First-principles data

formula, case, method, remark, "energy of the transition state less that on the clean surface, both relative to the gas [eV]"
NH3* → NH2* + H* on Cp-precovered Mo(110) (2.3 Cp/nm²), slab area 1.75 × 10⁻¹⁴ cm² per cell, rev-vdW-DF2, this method missed its lab check on clean surfaces' barriers; the clean surface's cell may differ in width, 0.16